First-principles data

compound	symmetry	system	method	remark	surface energy [J/m²]
PbHf2O6	P42/mnm	(110) surface	r2SCAN+rVV10	-	1.4
Cu1 I4 Lu1(021) slab	Pc	-	DFT (r2SCAN)	-	0.1
Be1 Cu2 Mg3(111) slab	Fd$\bar{3}$m	-	DFT (r2SCAN)	-	1.2
Cu3 O19 Pa7(10$\bar{1}$1) slab	P6$_3$/m	-	DFT (r2SCAN)	may be polar	1.1
ZrGaAlSi	I-4m2	(101) surface	DFT (r2SCAN)	-	1.2
N2 Nb1 Sc1(10$\bar{1}$0) slab	P6$_3$/mmc	-	DFT-PBEsol	-	2.5
Cu1 Se4 Tl2 V1(013) slab	Fddd	-	r2SCAN+rVV10	-	0.3
C2 Tl1 Zr4(10$\bar{1}$0) slab	P6$_3$/mmc	-	DFT (r2SCAN)	-	1.9